Computed values

LAK on r²SCAN geometries gives a Ga atom (neighbours O at 1.85, 1.86, 1.88 and 1.90 Å; nearest metal Ga at 2.85 Å; 1.86 Å from the defect) at an O vacancy (charge +1; the missing O was bonded to 3 Ga; nearest metals Ga at 1.7 Å, Ga at 1.9 Å, Ga at 2.0 Å, Ga at 3.1 Å and Ga at 3.4 Å) in amorphous Ga2O3 (remark: not checked against measurements; a learned potential made the glass; the isotropic part lacks core polarization; this form is never the stable one in HSE06) a Fermi contact term of the ⁶⁹Ga nucleus of 229 MHz, a principal value of A(⁶⁹Ga) with the smallest magnitude of 216 MHz, a ⁶⁹Ga HFC tensor principal value of intermediate magnitude of 217 MHz and a ⁶⁹Ga hyperfine principal value (largest in magnitude) of 252 MHz. HSE06 on r²SCAN geometries predicts that a Ga atom (neighbours O at 1.80, 1.85 and 1.87 Å; nearest metal Ga at 2.74 Å; 1.58 Å from the defect) at an O vacancy (charge +1; the missing O was bonded to 3 Ga and 1 Zn; nearest metals Ga at 1.6 Å, Ga at 1.9 Å, Zn at 2.6 Å, Ga at 2.8 Å and Ga at 3.6 Å) in amorphous Ga-Zn-O with Ga:Zn = 5:1 (remark: not checked against measurements; a learned potential made the glass; this method's Ga and In couplings were 30 to 70% too small in two measured radicals; the isotropic part lacks core polarization; this form is never the stable one in HSE06) has a Fermi contact term of the ⁶⁹Ga nucleus of 664 MHz, a principal value of A(⁶⁹Ga) with the smallest magnitude of 605 MHz, a ⁶⁹Ga HFC tensor principal value of intermediate magnitude of 613 MHz and a ⁶⁹Ga hyperfine principal value (largest in magnitude) of 774 MHz. LAK on r²SCAN geometries predicts that a Ga atom (neighbours O at 1.85, 1.85, 1.87 and 1.88 Å; nearest metal In at 3.06 Å; 3.54 Å from the defect) at an O vacancy holding one H (charge 0; as H on metal; the missing O was bonded to 2 In and 1 Ga; nearest metals Ga at 1.7 Å, In at 2.7 Å, Zn at 3.3 Å, Ga at 3.3 Å and In at 3.4 Å) in a-InGaZnO$_4$ (low density, 4.75 g/cc) (remark: not checked against measurements; a learned potential made the glass; the isotropic part lacks core polarization) has a Fermi contact term of the ⁶⁹Ga nucleus of 75.6 MHz, a principal value of A(⁶⁹Ga) with the smallest magnitude of 73.4 MHz, a ⁶⁹Ga HFC tensor principal value of intermediate magnitude of 75.6 MHz and a ⁶⁹Ga hyperfine principal value (largest in magnitude) of 77.7 MHz.